First-principles data

We ran RPBE + Boltzmann transport on D022 Al$_3$Hf (D0_22 structure) (remark: the same calculation in r2SCAN missed its lab check) and found that its electron mean free path in the a direction at 295 K, as the ρλ product over the electron-phonon resistivity is 14.7 nm, its c-axis electron mean free path at 295 K, ρλ/ρ$_{ph}$ is 14.7 nm, its electron mean free path along [100], weighted by contribution to the current, at 295 K is 15.8 nm and its c-axis electron mean free path at 295 K (current-weighted average) is 15.3 nm.

We ran PBEsol + Boltzmann transport on RhTe (P63/mmc) (remark: the same calculation in r2SCAN missed its lab check) and found that its electron mean free path in the a direction at 295 K, as the ρλ product over the electron-phonon resistivity is 5.13 nm, its c-axis electron mean free path at 295 K, ρλ/ρ$_{ph}$ is 3.98 nm, its electron mean free path along [100], weighted by contribution to the current, at 295 K is 5.27 nm and its c-axis electron mean free path at 295 K (current-weighted average) is 4.62 nm.

When Ni3 Sb1 (Pmmn) (with lattice parameters ordered a < b) is calculated with r2SCAN + Boltzmann transport (remark: this method missed its lab check), the electron mean free path in the a direction at 295 K, as the ρλ product over the electron-phonon resistivity is 7.71 nm, the λ$_b$ at 295 K, electron mean free path from (ρλ)_b/ρ$_{ph}$,b is 7.54 nm, the c-axis electron mean free path at 295 K, ρλ/ρ$_{ph}$ is 7.57 nm, the electron mean free path along [100], weighted by contribution to the current, at 295 K is 8.14 nm, the current-weighted electron MFP along b at 295 K is 8.17 nm and the c-axis electron mean free path at 295 K (current-weighted average) is 8.03 nm.

When Au5 Sr1 (P6/mmm) is calculated with PBEsol + Boltzmann transport (remark: the same calculation in r2SCAN missed its lab check), the electron mean free path in the a direction at 295 K, as the ρλ product over the electron-phonon resistivity is 10.6 nm, the c-axis electron mean free path at 295 K, ρλ/ρ$_{ph}$ is 12.9 nm, the electron mean free path along [100], weighted by contribution to the current, at 295 K is 12.0 nm and the c-axis electron mean free path at 295 K (current-weighted average) is 13.4 nm.